Formula  Symmetry  Case  Functional  Mean atomic volume [Å³/atom]
MgHfIr2  Fm-3m  -  SOGGA11  16.3
molybdenum diphosphide (MoP$_2$)  Cmc2$_1$  [100] axis strained uniaxially by -1.5%  r2SCAN  14.6